Compound	Symmetry	System	Theory	Remark	Result
KCsSe	P4_2/mmc	-	GGA-PBEsol	-	calculated band-gap energy 1.53 eV
Sc3HfAl2C2	P3m1	-	SevenNet-l3i5 (machine-learned potential)	-	Hill-averaged shear modulus GH 54.87 GPa; Young's modulus (Voigt–Reuss–Hill average) 137.2 GPa; c11 157.1 GPa; c12 47.99 GPa; c13 63.95 GPa; c33 159.3 GPa
LaBi4AgS8	R3m	-	PET-OMat-S (machine-learned potential)	-	Hill-averaged shear modulus GH 9.88 GPa; Young's modulus (Voigt–Reuss–Hill average) 27.60 GPa; c11 65.17 GPa; c12 41.44 GPa; c13 34.20 GPa; c33 53.99 GPa
WN	Pm-3m	+2% biaxial strain in the (001) plane, other dimensions held	OFR2	-	D(E) averaged from about 0.2 eV below to about 0.2 eV above EF 0.298 states/eV per atom; energy relative to the unstrained structure 25.17 meV per atom; average of the two in-plane principal stresses (tension taken as positive) 17.06 GPa
MgCaSe2	R-3m	-	DFT-LDA	-	formation energy -1.68 eV per atom
V3TiC2	P3m1	-	SevenNet-0 (machine-learned potential)	-	c44 50.70 GPa; ν (Hill average) 0.328; polycrystalline longitudinal elastic wave velocity vl 6.814 km/s; shear sound speed (polycrystalline) 3.451 km/s; ΘD (elastic) 508.0 K
Mo3NbTa2	P4/mmm	-	DFT-LDA	-	D(E) averaged from about 0.2 eV below to about 0.2 eV above EF 0.626 states/eV per atom
BaLu2Se3	P-3m1	-	r²SCAN	without LO-TO splitting	highest-frequency Γ mode without LO–TO splitting 184 cm⁻¹